Calculated properties

(H₃O)₂HfF₆ in P-1 (ISPIN = 1) was studied in r²SCAN+rVV10, where its enthalpy of formation equals -2.26 eV atom⁻¹.